DFT results

vdW-DF2 run on MnP-type NiSi finished: density of states within about 0.2 eV of the Fermi level = 0.255 states/eV per atom
r²SCAN run on ZrSi2 (space group Cmcm), (001) surface, 3.7 Å film finished: work function = 4.2 eV [measured: ZrSi2 (Cmcm): work function = 3.95 eV]